{"formula": "FeAl(BO3)2", "sg": "#148", "case": "temperature: 300", "xc": "r²SCAN+U", "remark": "without scattering by spins", "largest principal value of the r2SCAN+U BTE lattice thermal conductivity tensor at 300 K [W m⁻¹ K⁻¹]": 22.06, "average lattice thermal conductivity of the isotopically pure crystal at 300 K (BTE, r2SCAN+U) [W m⁻¹ K⁻¹]": 21.30, "r2SCAN+U phonon thermal conductivity in the a direction at 300 K from Boltzmann transport theory [W m⁻¹ K⁻¹]": 22.06, "b-axis κL at 300 K from the phonon BTE with r2SCAN+U [W m⁻¹ K⁻¹]": 22.06, "lattice thermal conductivity along the c axis at 300 K (BTE, r2SCAN+U) [W m⁻¹ K⁻¹]": 18.93}